{"compound": "an adatom of K on free-standing monolayer 2H-MoTe2", "method": "hybrid DFT (HSE06)", "remark": "depends on the cell's size; not checked against measurements", "formation energy when neutral (from bcc K) [eV]": -0.56}
{"compound": "water-solvated [Ru(NH3)(OH)4(H2O)] complex", "system": "geometry: octahedral, multiplicity: 3", "method": "ωB97M-V/SMD//B3LYP-D4 with 12 explicit outer waters", "total intrinsic atomic orbital charge on the outer waters [e]": -0.13}
{"compound": "N_O defect in a-In-Ga-Zn-O with a cation ratio of In:Ga:Zn = 2:1:1", "system": "O site with Zn–O = 1.98 Å and In–O = 2.07, 2.15, 2.28 Å before defect formation, E_F = E_CBM, chemical potentials from ½N2 and ½O2", "method": "DFT (r2SCAN)", "remark": "a learned potential made the glass; not checked against measurements, and a related check on crystals missed; one site in one model", "formation energy (charge +1) [eV]": 5.08, "formation energy (charge -1) [eV]": 4.27}
{"compound": "a-SiO2 (4.1 OH/nm²)", "system": "reaction MoF6 → MoF5* + F* at a full inhibitor layer of bis(dimethylamino)dimethylsilane (bound by SiMe2(NMe2)2 + H* → SiC4H12N* + C2H7N; 2.1 per nm²), less one molecule per cell,, in-plane cell area 1.45 nm², pressure of the gas 10 Pa", "method": "transition-state theory on optB88-vdW//r2SCAN+rVV10", "remark": "not checked against measurements; a product has no bond to the surface, and might desorb; its electronic state is in doubt; one patch of a glass that a learned potential made; the product can fall back, so it assumes a further step that takes 1 s; the reference layer relaxed to a lower form; the slab has a lower form; with estimated vibrations", "log10 of the net rate per site in s⁻¹, ignoring competing reactions (250 °C)": -10.7, "log10 of the net rate per site in s⁻¹, ignoring competing reactions (400 °C)": -8.2, "log10 of the net rate per site in s⁻¹, ignoring competing reactions (550 °C)": -7.1}
{"compound": "gaseous InMe(AsH3)⁻", "system": "doublet, anion of: (arsine)(methyl)indium", "method": "ωB97X-D3(BJ)", "remark": "more diffuse functions might bind the anion more", "In-C distance [Å]": 2.309, "In-As distance [Å]": 2.933, "As-In-C angle [degrees]": 79}
{"compound": "interstitial Cl in amorphous In-Ga-Zn oxide (In:Ga:Zn = 2:1:2)", "system": "at a site where it rests at charge -1 as a chloride ion, with Cl bonded to Zn at 2.53 Å, In at 2.57 Å, Zn at 2.66 Å, Fermi level at the conduction band minimum, against ½Cl2", "method": "HSE06 (relaxed in HSE06)", "remark": "a learned potential made the glass; not checked against measurements; one site in one model", "formation energy (charge -1) [eV]": -0.42}
{"compound": "tetragonal PTO", "system": "magnesium interstitial (Mg_i)", "method": "DD-RSH-CAM", "remark": "a lower state may be missing; a further charge may be stable; this method missed its lab check", "highest stable charge [e]": 2, "lowest stable charge [e]": 0.00}
{"compound": "monoclinic HfO2", "space_group": "P21/c", "system": "F on O's site next to interstitial H, charge 0, at a 3-fold site of O, C1 symmetry", "method": "HSE06 at r2SCAN's lattice", "mean distance from H to 2 Hf neighbours (for the defect's H) [Å]": 2.033, "bond length F-H (at the defect) [Å]": 2.126}
{"compound": "amorphous InGaZnO4", "system": "O atom (bonded to 1 In, 1 Ga and 1 Zn; 2.89 Å from the defect) at interstitial H (charge +1; as a hydroxyl; nearest metals Ga at 2.3 Å, Ga at 2.4 Å, Zn at 2.6 Å, Zn at 2.6 Å and Ga at 2.9 Å)", "method": "DFT (r2SCAN)", "remark": "not checked against measurements; a learned potential made the glass; without the cell's charged background, about 0.2 eV higher per unit of positive charge; with the core hole its sign may differ", "initial-state O 1s binding-energy shift (relative to its element's mean in the defect-free film) [eV]": -0.08, "initial-state O 1s binding-energy shift (relative to the same atom without the defect) [eV]": 0.07}
{"compound": "gaseous GeMe3(NH2)⁺", "system": "doublet, cation of: aminotrimethylgermane", "method": "ωB97X-D3(BJ)", "largest C-Ge-N angle [degrees]": 102}
{"compound": "HF adsorbed on AlN(10-10) carrying a single NH2 on every top-layer Al and a single H on every top-layer N", "system": "coverage 1.08 per nm², reacted: split into F (unbound) and H (on N), 1 F-H bond opened", "method": "rev-vdW-DF2//r2SCAN+rVV10", "remark": "not checked against measurements", "reactive adsorption energy from the gas (negative if exothermic) [eV]": -1.05}
{"compound": "the reaction MoO(NH)Cl3* → MoONCl3* + H* on Mo/N-terminated β-Mo2N(001)", "method": "harmonic transition-state theory on RPBE//rev-vdW-DF2", "remark": "a much lower path may exist", "log10 of the forward rate constant in s⁻¹ (200 °C)": -5.5, "log10 of the forward rate constant in s⁻¹ (300 °C)": -2.1, "log10 of the forward rate constant in s⁻¹ (400 °C)": 0.4, "log10 of the backward rate constant in s⁻¹ (300 °C, per site at unit coverages)": 6.7}
{"compound": "Ir (iridium)", "space_group": "Fm-3m", "system": "intrinsic SF on (111), 3% compressive strain normal to the plane, including the work done against the constant normal stress", "method": "RPBE on r2SCAN geometries", "remark": "not checked against measurements", "fault energy [mJ/m²]": 353}
{"compound": "gas-phase reaction Si(vinyl)F3 → SiHF3 + C2H2", "method": "ωB97M-V//PBE0-D3(BJ)", "remark": "not checked against measurements", "activation enthalpy at 298 K (one step) [kJ/mol]": 374.9, "Gibbs energy of activation at 298 K and 1 bar (one step) [kJ/mol]": 377, "Gibbs energy of activation at 500 K and 1 bar (one step) [kJ/mol]": 377, "Gibbs energy of activation at 700 K and 1 bar (one step) [kJ/mol]": 377}
{"compound": "diamond cubic Si", "space_group": "Fd-3m", "system": "Tl on Si's site, in its lowest form at each charge", "method": "DD-r2SCAN", "relaxation volume (charge 0) [Å³]": 12.5, "slope of the formation energy with tensile biaxial strain in the (001) plane (charge 0) [meV/%]": -97, "slope of the formation energy with tensile strain under uniaxial stress along [110] (charge 0, minimum over orientations) [meV/%]": -72, "slope of the formation energy with tensile strain under uniaxial stress along [110] (charge 0, maximum over orientations) [meV/%]": -19}
{"compound": "WSe2 (6 ML, layer sequence AbA BcB AbA BcB AbA BcB)", "system": "sites labeled bottom to top, uppercase for anions and lowercase for cations", "method": "HSE06 on r2SCAN+rVV10 geometries", "remark": "not checked against measurements", "mean electrostatic potential at layer 2's atoms minus layer 1's (from the bottom) [mV]": -36.2, "mean electrostatic potential at layer 3's atoms minus layer 2's (from the bottom) [mV]": 44.7, "mean electrostatic potential at layer 4's atoms minus layer 3's (from the bottom) [mV]": -44.5, "mean electrostatic potential at layer 5's atoms minus layer 4's (from the bottom) [mV]": 44.1, "mean electrostatic potential at layer 6's atoms minus layer 5's (from the bottom) [mV]": -51.6}
{"compound": "rearranged configuration of a-Al2O3 with surface OH after HCl adsorption at 7.2 molecules/nm²", "system": "surface unit cell of 1.11 nm²", "method": "r2SCAN+rVV10", "remark": "a rebuilt layer, which a real surface needn't reach; one patch of a glass that a learned potential made", "mean Bader charge (added H bonded to 1 O) [e]": 0.63, "mean H-O bond length (added H bonded to 1 O) [Å]": 0.986}
{"compound": "polar o-HfO2 with 6.25% of the cations replaced by Ti", "system": "film constrained in plane to the (001) net of the polar phase, biaxially strained by -3%, own lowest-energy orientation, alloy modeled by one Hf30Ti2O64 SQS", "method": "r2SCAN+rVV10", "remark": "not checked against measurements", "shortest edge of the pseudocubic cell [Å]": 4.849, "middle edge of the pseudocubic cell [Å]": 5.065, "longest edge of the pseudocubic cell [Å]": 5.273}
{"compound": "2H-MoS2 (P63/mmc) containing 2.3×10²¹ cm⁻³ substitutional Ta_Mo defects (12.5% of Mo sites)", "system": "neutral dopants periodically arranged in the layered bulk, cell fixed to the undoped r2SCAN+rVV10 one, spin-orbit interaction omitted", "method": "HSE06 on r2SCAN+rVV10 geometries", "remark": "this method missed its lab check", "computed change in the band gap on doping (between the host-like band edges) [eV]": -0.210}
{"compound": "zinc-blende silicon carbide", "system": "tantalum interstitial (Ta_i), q = +3", "method": "DFT (PBEsol)", "remark": "from a small supercell, whose images affect the defect strongly; rough, as a distortion around the defect is nearly unstable", "on-site force constant of Ta (softest direction) [eV/Å²]": 24.2, "on-site force constant of Ta (intermediate direction) [eV/Å²]": 41.1, "on-site force constant of Ta (stiffest direction) [eV/Å²]": 49.3}
{"compound": "a free-standing (100) film of 8 cation layers cut from rock salt (Fm-3m) GaN", "system": "bare", "method": "one-shot HSE06 on r2SCAN+rVV10 orbitals and geometries", "remark": "this method missed its lab check; the k-mesh can miss a band edge", "ionisation energy (from the bulk band edge, mean of both faces) [eV]": 5.35}
{"compound": "clean Ru(0001)", "system": "tris(tert-butoxy)(hydroxy)silane adsorbed, 1.01 nm² surface unit cell", "method": "transition-state theory on rev-vdW-DF2//r2SCAN+rVV10", "remark": "this method missed its lab check on desorption; crowded by its periodic images", "Arrhenius activation energy of molecular desorption (250 °C) [eV]": 1.35, "log10 of the rate constant of molecular desorption in s⁻¹ (150 °C)": 2.1, "log10 of the rate constant of molecular desorption in s⁻¹ (250 °C)": 5.3, "log10 of the rate constant of molecular desorption in s⁻¹ (350 °C)": 7.3, "log10 of the rate constant of molecular desorption in s⁻¹ (450 °C)": 8.8}
{"compound": "Au (gold)", "space_group": "Fm-3m", "system": "O at a vacancy trap site, oxygen uptake from H2O with H2 evolution, at a site bordered by 3 Au, counting the cost of creating the vacancy", "method": "DFT (r2SCAN)", "remark": "not checked against measurements", "solution energy (without zero-point energy) [eV]": 3.72, "solution energy (with zero-point energy) [eV]": 3.47}
{"compound": "β-silicon nitride", "system": "substitutional antimony impurity at the nitrogen site (Sb_N), charge -3, spin 1/2, on the N site with 3 Si at a mean 1.74 Å, about C1 symmetry, nucleus: N with 3 Si at 1.75 to 1.82 Å, 2.75 Å from the atom with the most spin", "method": "r2SCAN on HSE06 geometries", "remark": "this charge is never the stable one; in a test radical the isotropic part was over 25% off the all-electron value", "isotropic ¹⁴N hyperfine coupling a [MHz]": 27.3, "axial ¹⁴N hyperfine coupling b (A∥ = a + 2b) [MHz]": 4.33}